Calculated properties

Compound, Space group, Case, Functional, Remark, Result
ZrNi2Si2, I4/mmm, "Ge substituting for Ni, 1 in 10", DFT-r2SCAN, -, substitution energy 2.21 eV
(10-10)-oriented AlHfPt surface, "P-62m, No. 189", 6.1 Å thick layer, vdW-DF2, doubtful: it includes the strain energy of another functional's geometry, surface energy γ 1.64 J m⁻²